Task: estimate the PET-MAD-S 1.6 (machine-learned potential) result for CdZnTe2 (space group P3m1) (-0.5% biaxial strain in the (0001) plane).
Answer: strain energy E_s 0.373 meV per atom and avg. in-plane stress (+ = tension) -0.382 GPa